Calculated properties

tetragonal GeO2, substitutional Hg on the Ge site (HgGe), charge -1, spin 1/2, about D2h symmetry / DD-PBE0 on HSE06 geometries / net spin on all the Ge atoms -0.01 electrons / net spin on all the Hg atoms 0.31 electrons / net spin on all the O atoms 0.69 electrons